First-principles data

a-InGaZnO (In:Ga:Zn = 4:2:3), In atom (bonded to 5 O; 3.93 Å from the defect) at an O vacancy holding one H (charge -1; as H on metal; the missing O was bonded to 1 In, 1 Ga and 1 Zn; nearest metals Ga at 1.4 Å, In at 1.8 Å, Zn at 2.2 Å, In at 3.2 Å and Zn at 3.3 Å) by DFT (r2SCAN) (remark: such values missed their lab check, which had only other elements; a learned potential made the glass; it may ionize in a larger cell; metals trap two of the electrons, and in HSE06 such forms are almost never as stable as charge +1) → quadrupole coupling C_Q of ¹¹⁵In -246 MHz, field-gradient asymmetry η 0.50
amorphous InGaZnO4 cooled from the melt at 3 K/ps, In atom (bonded to 7 O at 2.14 to 2.46 Å), defect-free quenched configuration #7 by DFT (r2SCAN) (remark: such values missed their lab check, which had only other elements; a learned potential made the glass) → quadrupole coupling C_Q of ¹¹⁵In -128 MHz, field-gradient asymmetry η 0.11
In2O3 (amorphous), In atom (bonded to 5 O; 3.94 Å from the defect) at an O vacancy holding one H (charge +1; as H on metal; the missing O was bonded to 3 In; nearest metals In at 2.2 Å, In at 2.2 Å, In at 2.3 Å, In at 3.8 Å and In at 3.8 Å) by HSE06 on r2SCAN geometries (remark: such values missed their lab check, which had only other elements; a learned potential made the glass) → quadrupole coupling C_Q of ¹¹⁵In -224 MHz
amorphous In-Zn-O with In:Zn = 2:1, In atom (bonded to 4 O at 2.05 to 2.12 Å), defect-free quenched configuration #1 by DFT (r2SCAN) (remark: such values missed their lab check, which had only other elements; a learned potential made the glass) → quadrupole coupling C_Q of ¹¹⁵In 191 MHz, field-gradient asymmetry η 0.76
a-InGaZnO (In:Ga:Zn = 5:1:3), In atom (bonded to 6 O; 3.92 Å from the defect) at interstitial H (charge -1; as H on metal; nearest metals Zn at 1.7 Å, In at 1.9 Å, In at 2.9 Å, Zn at 3.1 Å and In at 3.5 Å) by HSE06 on r2SCAN geometries (remark: such values missed their lab check, which had only other elements; a learned potential made the glass; usually not the lowest form at this charge; includes a lasting rearrangement of the glass) → quadrupole coupling C_Q of ¹¹⁵In 143 MHz
a-InGaZnO (In:Ga:Zn = 4:1:1), In atom (bonded to 5 O; to 6 O without the defect; 2.61 Å from the defect) at interstitial H (charge +1; as a hydroxyl; nearest metals Zn at 2.3 Å, In at 2.6 Å, Ga at 2.7 Å, In at 2.7 Å and In at 2.9 Å) by HSE06 on r2SCAN geometries (remark: such values missed their lab check, which had only other elements; a learned potential made the glass; includes a lasting rearrangement of the glass) → quadrupole coupling C_Q of ¹¹⁵In 213 MHz
a-InGaZnO (In:Ga:Zn = 3:1:2), In atom (bonded to 6 O; 2.84 Å from the defect) at interstitial H (charge +1; as a hydroxyl; nearest metals Ga at 2.7 Å, In at 2.8 Å, In at 2.8 Å, In at 2.8 Å and Zn at 2.9 Å) by HSE06 on r2SCAN geometries (remark: such values missed their lab check, which had only other elements; a learned potential made the glass; includes a lasting rearrangement of the glass) → quadrupole coupling C_Q of ¹¹⁵In 172 MHz
a-InGaZnO (In:Ga:Zn = 1:1:4), In atom (bonded to 5 O; 2.83 Å from the defect) at interstitial H (charge +1; as a hydroxyl; nearest metals Ga at 2.5 Å, Zn at 2.5 Å, Zn at 2.6 Å, Zn at 2.7 Å and In at 2.8 Å) by LAK on r2SCAN geometries (remark: such values missed their lab check, which had only other elements; a learned potential made the glass) → quadrupole coupling C_Q of ¹¹⁵In 188 MHz
a-InGaZnO (In:Ga:Zn = 2:1:1), In atom (bonded to 6 O; 3.84 Å from the defect) at interstitial H (charge -1; as H on metal; nearest metals Ga at 1.6 Å, In at 2.1 Å, Ga at 2.9 Å, Ga at 3.3 Å and Ga at 3.7 Å) by LAK on r2SCAN geometries (remark: such values missed their lab check, which had only other elements; a learned potential made the glass; usually not the lowest form at this charge; includes a lasting rearrangement of the glass; the sign means little, as η is near 1) → quadrupole coupling C_Q of ¹¹⁵In -108 MHz
amorphous In-Ga-Zn oxide (In:Ga:Zn = 1:1:2), In atom (bonded to 5 O; 3.82 Å from the defect) at an O vacancy (charge 0; the missing O was bonded to 1 Ga and 2 Zn; nearest metals Ga at 1.5 Å, Zn at 1.6 Å, Zn at 1.7 Å, Zn at 3.2 Å and Ga at 3.3 Å) by HSE06 on r2SCAN geometries (remark: such values missed their lab check, which had only other elements; a learned potential made the glass) → quadrupole coupling C_Q of ¹¹⁵In -293 MHz
amorphous In-Ga-O with In:Ga = 3:1, In atom (bonded to 6 O at 2.09 to 2.30 Å), defect-free quenched configuration #3 by DFT (r2SCAN) (remark: such values missed their lab check, which had only other elements; a learned potential made the glass) → quadrupole coupling C_Q of ¹¹⁵In 162 MHz, field-gradient asymmetry η 0.47
a-InGaZnO (In:Ga:Zn = 10:1:1), In atom (bonded to 5 O; 3.41 Å from the defect) at interstitial H (charge -1; as H on metal; nearest metals In at 1.9 Å, In at 2.2 Å, In at 2.5 Å, In at 3.4 Å and In at 3.6 Å) by LAK on r2SCAN geometries (remark: such values missed their lab check, which had only other elements; a learned potential made the glass; usually not the lowest form at this charge; includes a lasting rearrangement of the glass) → quadrupole coupling C_Q of ¹¹⁵In 246 MHz
amorphous In-Ga-Zn oxide (In:Ga:Zn = 3:1:1), In atom (bonded to 5 O at 2.05 to 2.27 Å), defect-free, quenched sample 1 by HSE06 on r2SCAN geometries (remark: such values missed their lab check, which had only other elements; a learned potential made the glass) → quadrupole coupling C_Q of ¹¹⁵In 346 MHz
a-InGaZnO (In:Ga:Zn = 3:2:1), In atom (bonded to 5 O; 3.83 Å from the defect) at an O vacancy (charge +2; the missing O was bonded to 3 In and 1 Ga; nearest metals Ga at 2.1 Å, In at 2.3 Å, In at 2.4 Å, In at 2.8 Å and Zn at 2.9 Å) by DFT (r2SCAN) (remark: such values missed their lab check, which had only other elements; a learned potential made the glass; includes a lasting rearrangement of the glass) → quadrupole coupling C_Q of ¹¹⁵In -197 MHz, field-gradient asymmetry η 0.80
a-InGaZnO (In:Ga:Zn = 1:3:2), In atom (bonded to 4 O and 1 H; to 5 O without the defect; 2.00 Å from the defect) at an O vacancy holding one H (charge +1; as H on metal; the missing O was bonded to 1 In and 2 Ga; nearest metals Ga at 1.8 Å, In at 2.1 Å, Ga at 2.8 Å, Ga at 3.2 Å and Ga at 3.2 Å) by LAK on r2SCAN geometries (remark: such values missed their lab check, which had only other elements; a learned potential made the glass) → quadrupole coupling C_Q of ¹¹⁵In -137 MHz
amorphous In-Ga-O with In:Ga = 1:1, In atom (bonded to 6 O at 2.17 to 2.30 Å), defect-free quenched configuration #2 by DFT (r2SCAN) (remark: such values missed their lab check, which had only other elements; a learned potential made the glass) → quadrupole coupling C_Q of ¹¹⁵In 190 MHz, field-gradient asymmetry η 0.35